We ran PW91 on N3Sc2Y (P-3m1, #164) (fixed Sc2InN3 cell) and found that its mean density of states in a window of roughly ±0.2 eV centred on EF is 0.027 states/eV per atom.
When Cd2Li2NP (R3m, #160) is calculated with r2SCAN+rVV10, the mean density of states in a window of roughly ±0.2 eV centred on EF is 0.034 states/eV per atom.